First-principles data

At the r2SCAN level, the complex of a regular Si–Si bond and added O close to the Si(001)–SiO2 interface (structural model 2) (1.9 Å from interface 1 on the Si side) (remark: one site in one model; not checked against measurements) shows a ΔE_pass (molecular O2 reference, EF at Si midgap, negative if exothermic) of -4.71 eV and a passivation reaction energy (negative if exothermic) from H2O, releasing H2, Fermi level at mid-gap of Si of -2.22 eV.